Calculated properties

first transition state in the aqueous cleavage of the Si-O bond of SiH(OH)2-OSiH3 (a cluster model of hydrogen silsesquioxane) by acid hydrolysis with H3O⁺, 3 further explicit waters, etchant at 1 mol/L, associative path; at this point: Si-O forms and H transfer by ωB97M-V/SMD//B3LYP-D4 → WBI(Si–O_leaving) 0.46, IAO-derived charge of the silicon center 1.64 e, IAO atomic charge on the departing O atom -0.89 e, Wiberg bond order (WBO) of the forming silicon–oxygen bond 0.36